Calculated properties

TaN (P6̄2m, hexagonal), vacancy-mediated migration of iron, on the Ta sublattice, in a pair with one Ta vacancy; PBEsol on r²SCAN geometries (remark: not checked against measurements; may not be converged with the cell's size); solute-vacancy binding energy (positive if they attract) -0.23 eV
NbC (Fm3̄m, cubic), vacancy-mediated migration of manganese, on the Nb sublattice, in a pair with one Nb vacancy; optB86b-vdW on r²SCAN geometries (remark: not checked against measurements); solute-vacancy binding energy (positive if they attract) 0.17 eV
NbSi₂ (P6₂22, hexagonal), vacancy-mediated migration of magnesium, on the Si sublattice, in a pair with one Si vacancy; optB86b-vdW on r²SCAN geometries (remark: not checked against measurements); solute-vacancy binding energy (positive if they attract) 0.13 eV
MoC (P6̄m2, hexagonal), vacancy-mediated migration of indium, on the C sublattice, in a pair with one C vacancy; PBEsol on r²SCAN geometries (remark: not checked against measurements); solute-vacancy binding energy (positive if they attract) 0.48 eV
RuSi (Pm3̄m, cubic), vacancy-mediated migration of titanium, on the Si sublattice, in a pair with one Si vacancy; RPBE on r²SCAN geometries (remark: not checked against measurements); solute-vacancy binding energy (positive if they attract) 0.15 eV
RuTi (Pm-3m), Cd migration by the vacancy mechanism, on Ti's site, paired with a vacancy of Ti; optB86b-vdW on r²SCAN geometries (remark: not checked against measurements; may not be converged with the cell's size); solute-vacancy binding energy (positive if they attract) -0.33 eV
Ti₅Si₃ (P6₃/mcm, hexagonal), vacancy-mediated migration of indium, on the Ti sublattice, in a pair with one Ti vacancy; DFT-r2SCAN (remark: not checked against measurements); solute-vacancy binding energy (positive if they attract) 0.30 eV
Ni₂Al₃ (P3̄m1, trigonal), vacancy-mediated migration of magnesium, begun from Mg on an Ni site and an Ni vacancy, lowest pair configuration with Mg relocated to an Al site; PBEsol on r²SCAN geometries (remark: not checked against measurements; the host rearranges differently round the pair and the lone vacancy); solute-vacancy binding energy (positive if they attract) 0.48 eV